DFT results

Q: What does DFT (r2SCAN) give for Sc2ZrAl2 (space group Cmcm)?
A: The ρ × λ (worst axis) is 170 ×10⁻¹⁶ Ω m².

Q: What does r2SCAN+rVV10 give for monoclinic Ti2SbS6 (space group C2/m, #12)?
A: The average QTAIM atomic volume of Ti is 8.9 Å3, the average QTAIM atomic volume of Sb is 15.6 Å3 and the average QTAIM atomic volume of S is 26.3 Å3.